We ran r²SCAN on an O atom (bonded to 2 In, 1 Ga and 1 Zn; 2.71 Å from the defect) at an O vacancy (charge 0; the missing O was bonded to 2 Ga and 1 Zn; nearest metals Ga at 2.1 Å, Ga at 2.4 Å, Zn at 2.6 Å, In at 3.6 Å and In at 3.6 Å) in amorphous InGaZnO4 of low density (4.75 g/cm³) (remark: not checked against measurements; a learned potential made the glass; with the core hole its sign may differ) and found that its initial-state O 1s binding-energy shift (relative to its element's mean in the defect-free film) is 0.62 eV and its initial-state O 1s binding-energy shift (relative to the same atom without the defect) is 0.23 eV.